DFT results

Task: estimate the r2SCAN result for Zr6CP2 in #12.
Answer: unscreened plasma energy of the conduction electrons 2.95 eV, unscreened plasma energy (minimum over polarisation directions) 2.18 eV, lowest plasmon energy 18.03 eV, opaque-surface solar absorptance α_sol 48 %, visible transmittance T_vis at a film thickness of 10 nm 26 % and width of the hyperbolic region 0.00 eV

Q: What does r2SCAN give for calcium iridium carbide (Ca2IrC) in #123?
A: The resistivity × MFP, worst axis is 55.9 ×10⁻¹⁶ Ω m² and the spin polarisation of the current is 12 %.